compound; system; theory; remark; energy of adsorption (negative = exothermic) [eV]
Si3H8 on the Si-terminated (10-12) surface of TaSi2 precovered with 9.2 Cl/nm²; in-plane cell area 1.53 nm²; rev-vdW-DF2; "this method missed its lab check on clean surfaces; the surface itself rearranges; it may split as it lands; may include a further rebuilding of the surface; the layer is metastable"; -0.39